1. Au3AlO4 (space group Cmmm): AFQMC on cohesion (with the RPA's size correction) E_coh (AFQMC) 4.10 eV per atom, relative correlation contribution to the cohesive energy 56 %
2. Y4N2Se2S (space group C2/m): AFQMC on cohesion (with the RPA's size correction) E_coh (AFQMC) 6.08 eV per atom, relative correlation contribution to the cohesive energy 31 %
3. AgGaO2 (space group I-42d): AFQMC on cohesion (with the RPA's size correction) E_coh (AFQMC) 4.21 eV per atom, relative correlation contribution to the cohesive energy 43 %